Simulation summary

TlSnBrF₂ (P2₁/m) by DFT-HSE06 => theoretical energy gap 3.44 eV
RbFe2Se3 (Cmcm) by r2SCAN+rVV10 shifted to the HSE06 gap => refractive index in the long-wavelength limit 2.58, ion-clamped dielectric constant 6.66, RI at 589 nm 3.15, birefringence Δn at long wavelengths 0.348, birefringence at 589 nm 0.600, energy at which direct absorption first reaches 1 per micrometre 2.20 eV
HgCdPo₂ (R3m) by r2SCAN+rVV10 => Hg-5d N(EF) per eV per Hg atom 0.002, Cd-4d N(EF) per eV per Cd atom 0.001, Po-6p N(EF) per eV per Po atom 0.019
Y3Rh3Ga (Cmcm) by DFT-r2SCAN => dNN(Rh–Ga) 2.52 Å, minimum Rh–Rh interatomic distance 2.75 Å, dNN(Y–Rh) 2.86 Å